AgSr in Cmcm by RPA on RPBE's orbitals, for r2SCAN's lowest face => surface energy by the RPA 0.53 J/m²